DFT results

Q: What does PBE+D3(BJ) give for an isolated sheet of LaYGeI2 in R3m, #160 (layer count 2) (remark: doubtful: the gap is so narrow that the bands may be crossed or inverted)?
A: The computed band gap Eg is 0.08 eV.

Task: estimate the HSE result for In4B2As5P in P1, #1 (remark: doubtful: the step to a band edge, which was taken from another method's bands, may not hold here).
Answer: computed band gap Eg 0.65 eV